Within PBEsol, N substituting for O in UOTe [P4/nmm] (1 in 8) is found to have a substitutional energy of 2.23 eV.